First-principles data

* B$_{2}$GdNa$_{3}$O$_{6}$ (P2$_{1}$/c, No. 14): r2SCAN depth of the other spin channel's band edge below the valence band maximum 0.16 eV, fully spin-polarised energy range at the bottom of the conduction band 0.00 eV
* Br$_{8}$Li$_{2}$PaPb (P$\bar{1}$, No. 2): r²SCAN+rVV10 depth of the other spin channel's band edge below the valence band maximum 1.63 eV, fully spin-polarised energy range at the bottom of the conduction band 0.34 eV
* Ac$_{2}$Cs$_{2}$O$_{6}$Pu (C2/m, No. 12): r²SCAN+U depth of the other spin channel's band edge below the valence band maximum 1.05 eV, fully spin-polarised energy range at the bottom of the conduction band 0.79 eV
* GdO$_{12}$P$_{4}$Tl (C2/c, No. 15): r2SCAN depth of the other spin channel's band edge below the valence band maximum 0.02 eV, fully spin-polarised energy range at the bottom of the conduction band 0.70 eV